Simulation summary

monoclinic UPb$_2$K$_2$S$_6$ (C2/m, monoclinic) by r2SCAN+rVV10 -> U–S nearest-neighbor distance 2.54 angstrom, Pb–S nearest-neighbor distance 2.89 angstrom, K–S nearest-neighbor distance 3.16 angstrom
monoclinic InAu$_6$Cu$_5$ (P2/m, monoclinic) by DFT (r2SCAN) -> Cu–Au nearest-neighbor distance 2.65 angstrom, Au–In nearest-neighbor distance 2.76 angstrom
Ca11Zn6Sb12 (C2/m) by r2SCAN+rVV10 -> Zn–Sb nearest-neighbor distance 2.63 angstrom, minimum Sb–Sb interatomic distance 2.80 angstrom, Ca–Sb nearest-neighbor distance 3.08 angstrom
tetragonal Pd$_5$NiMn$_2$ (I4/mmm, tetragonal) by DFT (r2SCAN) -> Mn–Pd nearest-neighbor distance 2.71 angstrom, Ni–Pd nearest-neighbor distance 2.71 angstrom, minimum Pd–Pd interatomic distance 2.71 angstrom
Sm3Co4Sn13 (Pm-3n) by DFT (r2SCAN) -> Co–Sn nearest-neighbor distance 2.59 angstrom, minimum Sn–Sn interatomic distance 3.01 angstrom, Sm–Sn nearest-neighbor distance 3.30 angstrom
triclinic MnNa$_6$F$_{12}$ (P$\bar{1}$, triclinic) by r2SCAN+U -> Mn–F nearest-neighbor distance 1.81 angstrom, minimum F–F interatomic distance 1.98 angstrom, Na–F nearest-neighbor distance 2.15 angstrom
tetragonal C$_{12}$H$_{10}$CdN$_2$O$_4$ (I4$_1$22, tetragonal) by r2SCAN+rVV10 -> H–C nearest-neighbor distance 1.08 angstrom, C–O nearest-neighbor distance 1.26 angstrom, N–C nearest-neighbor distance 1.34 angstrom, minimum C–C interatomic distance 1.38 angstrom, N–Cd nearest-neighbor distance 2.32 angstrom
triclinic C$_{18}$H$_{28}$N$_4$O$_8$ (P$\bar{1}$, triclinic) by r2SCAN+rVV10 -> H–N nearest-neighbor distance 1.04 angstrom, C–H nearest-neighbor distance 1.07 angstrom, H–O nearest-neighbor distance 1.21 angstrom, C–O nearest-neighbor distance 1.24 angstrom, C–N nearest-neighbor distance 1.34 angstrom
orthorhombic Zn$_6$Ag$_6$Ba (Immm, orthorhombic) by DFT (r2SCAN) -> minimum Zn–Zn interatomic distance 2.58 angstrom, Ag–Zn nearest-neighbor distance 2.73 angstrom, minimum Ag–Ag interatomic distance 2.77 angstrom, Ba–Ag nearest-neighbor distance 3.34 angstrom
tetragonal ZrYS (P4/nmm, tetragonal) by DFT (r2SCAN) -> Zr–S nearest-neighbor distance 2.68 angstrom, Y–S nearest-neighbor distance 2.78 angstrom
orthorhombic Cu$_3$LaSr$_2$O$_7$ (Pmmm, orthorhombic) by DFT (r2SCAN) -> Cu–O nearest-neighbor distance 1.83 angstrom, La–O nearest-neighbor distance 2.49 angstrom, Sr–O nearest-neighbor distance 2.71 angstrom
rhombohedral La$_8$NSe$_4$S$_3$ (R$\bar{3}$m, rhombohedral) by r2SCAN+rVV10 -> La–N nearest-neighbor distance 2.69 angstrom, La–S nearest-neighbor distance 2.89 angstrom, La–Se nearest-neighbor distance 3.02 angstrom